Computed values

Within PET-OMAD-S (machine-learned potential), CuGaSTe (space group No. 24) is found to have a formation energy of -0.4 eV per atom.
Within rev-vdW-DF2, ordered GaSe₀.₂₅S₀.₇₅ (space group No. 187) (remark: doubtful: it includes the strain energy of another functional's geometry) is found to have a formation energy of -0.7 eV per atom.
Within rev-vdW-DF2, As₂Se₅ (space group No. 43) (remark: doubtful: it relaxed to a cell whose proportions differ from the given one's by over 8%) is found to have a formation energy of 0.0 eV per atom.
beta-LiPb (space group Pm-3m) was studied in PET-OMat-S (machine-learned potential), where its formation energy equals -0.3 eV per atom. Experimentally, it has a formation enthalpy of -61.2 kJ/mol (β-brass type, 298 K).